Computed values

Q: What does r2SCAN meta-GGA give for GdS2 (P2_1/c) (T/K = 600)?
A: The cubic anharmonic force as a percentage of the harmonic force at classical thermal displacements is 22, the 100 × τ_4ph⁻¹/τ_total⁻¹ for heat-carrying modes is 10 and the percentage of κ_lat carried by phonon coherences is 15.

Task: estimate the r2SCAN meta-GGA result for K2CdSn (Cmcm) (T/K = 300).
Answer: cubic anharmonic force as a percentage of the harmonic force at classical thermal displacements 26, 100 × τ_4ph⁻¹/τ_total⁻¹ for heat-carrying modes 11 and percentage of κ_lat carried by phonon coherences 10

Task: estimate the r2SCAN meta-GGA result for Ti6O (P-31m) (T/K = 300).
Answer: cubic anharmonic force as a percentage of the harmonic force at classical thermal displacements 15, 100 × τ_4ph⁻¹/τ_total⁻¹ for heat-carrying modes 3 and percentage of κ_lat carried by phonon coherences 1

Q: What does r2SCAN meta-GGA give for Mg2NiCr3S8 (R-3m) (T/K = 600)?
A: The cubic anharmonic force as a percentage of the harmonic force at classical thermal displacements is 24, the 100 × τ_4ph⁻¹/τ_total⁻¹ for heat-carrying modes is 14 and the percentage of κ_lat carried by phonon coherences is 15.

Task: estimate the r2SCAN meta-GGA result for MgZrN2 (Pnma) (T/K = 600).
Answer: cubic anharmonic force as a percentage of the harmonic force at classical thermal displacements 19, 100 × τ_4ph⁻¹/τ_total⁻¹ for heat-carrying modes 6 and percentage of κ_lat carried by phonon coherences 5

Task: estimate the r²SCAN+rVV10 result for Rb3Sc2Cl9 (R-3c) (T/K = 300).
Answer: cubic anharmonic force as a percentage of the harmonic force at classical thermal displacements 22, 100 × τ_4ph⁻¹/τ_total⁻¹ for heat-carrying modes 21 and percentage of κ_lat carried by phonon coherences 39

Q: What does r2SCAN meta-GGA give for CdZn3O4 (Pmn21) (at 300 K)?
A: The cubic anharmonic force as a percentage of the harmonic force at classical thermal displacements is 22, the 100 × τ_4ph⁻¹/τ_total⁻¹ for heat-carrying modes is 11 and the percentage of κ_lat carried by phonon coherences is 2.

Q: What does r2SCAN meta-GGA give for Dy2Be2GeO7 (P-42_1m) (T/K = 600)?
A: The cubic anharmonic force as a percentage of the harmonic force at classical thermal displacements is 21, the 100 × τ_4ph⁻¹/τ_total⁻¹ for heat-carrying modes is 13 and the percentage of κ_lat carried by phonon coherences is 23.